Computed values

[ωB97X-D3(BJ)] gaseous ZrF3(NMe2)⁻, doublet, anion of: (dimethylamido)trifluorozirconium: q_Hirshfeld(Zr) = 0.47 e, min. signed Hirshfeld charge on one F atom = -0.37 e, maximum Hirshfeld partial charge among the F atoms = -0.35 e, dimethylamido ligand charge (Hirshfeld) = -0.38 e, Hirshfeld spin density on Zr = 0.90, per-atom F Hirshfeld spin population = 0.02
[DFT-r2SCAN] amorphous In-Ga oxide (In:Ga = 2:1), Ga atom (bonded to 4 O; 3.02 Å from the defect) at interstitial H (charge +1; as a hydroxyl; nearest metals Ga at 2.4 Å, In at 2.7 Å, Ga at 2.8 Å, Ga at 3.0 Å and In at 3.2 Å) (remark: not checked against measurements; a learned potential made the glass; without the cell's charged background, about 0.2 eV higher per unit of positive charge; with the core hole its sign may differ): Ga 1s XPS binding energy shift (initial-state approximation) referenced to the mean of all Ga sites in the defect-free film = -0.01 eV, initial-state Ga 1s core-level binding energy shift relative to the same atom in the defect-free structure = 0.10 eV
[ωB97M-V//ωB97X-D3(BJ)] reaction RuI(CO)(g) + e⁻ → Ru(CO)⁺(g) + I(g) + 2e⁻ (remark: not checked against measurements; a ground state's spin is unsure): thermochemical onset at 0 K = 9.78 eV
[DFT-HSE06] C-for-Si substitution in the near-interface region of the SiO2/4H-SiC(1-100) stack, 1.1 Å into the 4H-SiC from interface 1, at a site bonded to 3 C + 1 O (remark: one site in one model; this method missed its lab check): defect effective U parameter centered on charge state 0 = 3.85 eV, defect effective U parameter centered on charge state -1 = -0.32 eV
[DFT-r2SCAN] amorphous indium-gallium oxide (1:5 In:Ga), O atom (bonded to 3 Ga; 3.36 Å from the defect) at interstitial H (charge +1; as a hydroxyl; nearest metals Ga at 2.3 Å, Ga at 2.6 Å, Ga at 2.6 Å, Ga at 2.7 Å and Ga at 2.9 Å) (remark: such values missed their lab check; a learned potential made the glass): ¹⁷O quadrupolar coupling constant C_Q = 5.20 MHz, ηQ = 0.61
[r2SCAN + spin-orbit coupling] PdCd (P4/mmm) (remark: not checked against measurements): total Fermi surface area, summed over both spins = 25.7 Å⁻², average Fermi velocity = 12.3 ×10⁵ m/s, density of states at the Fermi level = 0.233 states/(eV atom)
[rev-vdW-DF2] dissociation step CHCCH(a) → CHC(a) + CH(a) on the Si-terminated (10-11) slab of hexagonal MoSi2 (remark: not checked against measurements): energy change of the surface reaction, each species adsorbed on its own = 0.28 eV
[DFT-r2SCAN] InGaZnO4 quenched into the amorphous state at 3 K ps⁻¹, O vacancy (charge +1; the missing O was bonded to 1 In, 1 Ga and 2 Zn; nearest metals Ga at 1.9 Å, Zn at 2.0 Å, Zn at 2.3 Å, In at 2.5 Å and Zn at 3.0 Å) (remark: not checked against measurements; a learned potential made the glass; this form is never the stable one in HSE06): standard deviation of the full EPR spectrum due to In, Ga and H hyperfine splittings = 58.3 mT, rms EPR linewidth ΔB_rms (whole pattern, In, Ga and H hyperfine structure, top-contributing nucleus left out) = 22.6 mT, spin delocalization (participation ratio, fraction of the ~170-atom cell) = 0.053
[DFT-PBEsol] o-Hf0.25Zr0.75O2 (Pca2₁, polar), zero stress, one Zr24Hf8O64 SQS supercell, coherent switching path through the t-phase (remark: the same calculation in r2SCAN+rVV10 missed its lab check; real films switch at far lower fields): forward intrinsic coercive field (maximum-slope estimate from the switching path) = 12.4 MV/cm, intrinsic Ec from the steepest slope of the path (backward) = 12.4 MV/cm
[HSE06 on r2SCAN+rVV10 geometries] polar orthorhombic (Pca21) Hf0.5Zr0.5O2 with Al on 6.25% of the cation sites, compensating vacancies on 1.56% of the O sites and uncompensated vacancies on 3.12% of the O sites, stress-free, one quasi-random Hf15Zr15Al2O61 cell, uniform polarization reversal with oxygen crossing the cation planes, through Pbcm: theoretical electronic band gap (at the transition state) = 1.7 eV
[rev-vdW-DF2] the sublimation 1/2 Ga2(dmae)2Cl4(s) → GaC4Cl2H10NO(g), molecular crystal, space group P21/c, 2 formula units per primitive cell (remark: this method missed its lab check on differences between like compounds; this functional's sublimation energies depend on the pseudopotentials): ΔE_sub (static, no vibrations) = 140.0 kJ/mol, solid-to-gas enthalpy change at 298 K = 133.5 kJ/mol
[LC-ωPBE-D3(BJ)/SMD//B3LYP-D4] rupture of the Si–O bond of Si(NH2)(OH)2-OSiH3 (a model cluster for silicon oxynitride) by a water molecule with the aid of H3PO4 in aqueous solution, microsolvated by 3 extra waters, 1 mol/L etchant, associative route (remark: this method missed its lab check): ΔG of the reactant complex vs. separated reactants (25 °C) = -1.6 kJ/mol, ΔG of TS1 for Si-O bond formation at 25 °C with respect to the separate reactants = 13.5 kJ/mol, free energy of intermediate 1 (adduct) at 25 °C with respect to the separated reactants = 1.5 kJ/mol, relative Gibbs energy of the adduct INT2 (25 °C, separated reactants as zero) = -9.0 kJ/mol, relative Gibbs energy of intermediate 3 (adduct, 25 °C, separated reactants = 0) = 13.0 kJ/mol, ΔG‡ of TS4 (Si–O bond scission) measured from the separated reactants at 25 °C = 38.0 kJ/mol
[transition-state theory on rev-vdW-DF2//r2SCAN+rVV10] Ru (0001), bare, reaction [C6H15O3Si]* + RuCp2 → C5H5* + [C6H15O3Si]Ru(C5H5)* (RuCp2 = bis(cyclopentadienyl)ruthenium) at a full inhibitor layer of trimethoxy(propyl)silane (bound by Si(nPr)(OMe)3 → SiC6H15O3* + ½ H2; 1.9 per nm²), 1.57 nm² supercell, gas pressure 10 Pa (remark: not checked against measurements; a structure isn't fully relaxed; from a constrained structure, not a true saddle; the final products' energy is unknown; with estimated vibrations): log10 of the net rate per site in s⁻¹ at 150 °C, ignoring competing reactions = -46.8, log10 of the net rate per site in s⁻¹ at 250 °C, ignoring competing reactions = -37.9, log10 of the net rate per site in s⁻¹ at 350 °C, ignoring competing reactions = -31.9
[RPBE on r2SCAN geometries] NbN (P-6m2), vacancy-mediated tungsten diffusion, substitutional on the Nb site, paired with V_Nb (remark: the same calculation in r2SCAN missed its lab check): Q at fixed vacancy concentration = 3.00 eV
[binary-encounter-Bethe (BEB) theory on Hartree-Fock orbitals with an ωB97M-V threshold] gaseous HCHO, name: formaldehyde (remark: not checked against measurements): total electron-impact ionization cross section at 100 eV = 3.81 Å², total electron-impact ionization cross section at 200 eV = 3.22 Å², total electron-impact ionization cross section at 500 eV = 1.98 Å², total electron-impact ionization cross section at 1000 eV = 1.22 Å²
[LAK on r2SCAN geometries] amorphous In-Ga oxide (In:Ga = 1:1), O atom (bonded to 2 In and 1 Ga at 1.83 to 2.25 Å), defect-free, quenched sample 3 (remark: such values missed their lab check; a learned potential made the glass): ¹⁷O quadrupolar coupling constant C_Q = 4.17 MHz
[HSE06-D3(BJ)//r2SCAN+rVV10] clean Al0.5Ga0.5N(10-10), reaction NH3(g) → NH2* + H* (dissociative adsorption; NH2 goes to the Ga atom and H to the N atom) at two bonded surface atoms (bare Ga and bare N), 1.27 nm² cell (remark: not checked against measurements; one random arrangement of the alloy): E(product) − E(separated reactants) = -2.10 eV
[PBE0-D3(BJ)] the gas-phase reaction CH3CH2CH2CH2CH3 → CH3CH2CH2 + C2H5: ΔHr(T = 298 K) = 354.4 kJ/mol, reaction entropy at 298 K and 1 bar = 212 J/(mol K)
[DFT-HSE06] sinoite (Si2N2O), nitrogen-on-oxygen antisite defect, charge 0, spin 1/2, about Cs symmetry, nucleus: Si with 1 O at 1.62 Å and 3 N at 1.72 to 1.73 Å, 3.87 Å from the atom with the most spin, mean of 2 alike (remark: the isotropic part lacks core polarization): isotropic HFCC of ²⁹Si = 1.28 MHz, anisotropic ²⁹Si hyperfine constant b (A∥ = a + 2b) = -0.30 MHz
[HSE06 on r2SCAN+rVV10 geometries] 3-layer stack of WSi2N4 in AbBcBbA CaAbAaC AcCbCcA stacking, stacking notation starts at the bottom, capitals mark anions (remark: not checked against measurements): CBM weight on layer 2 from the bottom = 0.00 %, CBM weight on layer 3 from the bottom = 0.00 %
[vdW-DF2] (benzene)(1,3-cyclohexadiene)ruthenium adsorbed on TiN(111), with a full layer of O in the places of the next N, and H on one O in three, coverage 1.08 × 10¹⁴ cm⁻², molecular state (remark: not checked against measurements; an idealized termination): ΔE_ads (negative means binding) = -0.80 eV
[HSE06 ΔSCF on r2SCAN+rVV10 geometries] dehydrated a-SiO2 surface carrying free OH groups (1.4 per nm²) alongside strained, exposed Si atoms, Al atom (bonded to 2 C and Cl, and to O of the surface) of intact adsorbed AlMe2Cl, θ = 0.69 nm⁻² (remark: not checked against measurements; one small patch, and a learned potential made the glass; the surface is metastable, as it has a lower form; at best metastable, as a reacted form is lower): Al 2p3/2 binding energy shift relative to Al bonded to 2 C and Cl in gas-phase AlMe2Cl = -0.68 eV
[LC-ωPBE + transition-state theory with a kT/h prefactor] unsaturated bond on a Ga atom bonded to three N atoms, close to the interface of SiO2 on the polar faces of GaN, 0.7 Å into the GaN from interface 1, the Ga face, (0001), of GaN against SiO2, total charge 0, reaction: Ga• + H2O → Ga-OH + H (remark: one path at one site in one model; the dangling bond's spin starts on another atom; the released atom ends up bonded, not free; more than one step, with one saddle converged; not checked against measurements): log10 of the forward rate constant (s⁻¹) from the ZPE-corrected barrier at 125 °C = -9.3, log10 of the forward rate constant (s⁻¹) from the ZPE-corrected barrier at 400 °C = 0.0
[DFT-r2SCAN] amorphous In-Zn oxide (In:Zn = 1:3), Zn atom (bonded to 4 O; 2.53 Å from the defect) at interstitial H (charge +1; as a hydroxyl; nearest metals Zn at 2.5 Å, Zn at 2.5 Å, Zn at 2.6 Å, Zn at 2.6 Å and Zn at 2.6 Å) (remark: such values missed their lab check; a learned potential made the glass; includes a lasting rearrangement of the glass): zinc-67 quadrupolar coupling C_Q = 9.1 MHz, ηQ = 0.76